Computed values

## PtAu₅ (Cmmm)
DFT (r2SCAN) results
permittivity at 633 nm (ε1): -11
permittivity at 633 nm (ε2): 13

## SrNi5B2 (Immm)
DFT (r2SCAN) results
permittivity at 633 nm (ε1): -6.1
permittivity at 633 nm (ε2): 23

## Nb8Pt (I4/mmm)
DFT (r2SCAN) results
permittivity at 633 nm (ε1): -11
permittivity at 633 nm (ε2): 27

## BaBi4O6Cl2 (I4/mmm)
r²SCAN+rVV10 results
permittivity at 633 nm (ε1): 6.3
permittivity at 633 nm (ε2): 1.1

## NbFeIrGa (F-43m)
DFT (r2SCAN) results
permittivity at 633 nm (ε1): 13
permittivity at 633 nm (ε2): 24

## TaRhIr (P63/mmc)
DFT (r2SCAN) results
permittivity at 633 nm (ε1): 23
permittivity at 633 nm (ε2): 24

## TiNbMoAl (P4mm)
DFT (r2SCAN) results
permittivity at 633 nm (ε1): 9.2
permittivity at 633 nm (ε2): 34

## Mg₂Au₄Ga (C2/m)
DFT (r2SCAN) results
permittivity at 633 nm (ε1): -14
permittivity at 633 nm (ε2): 21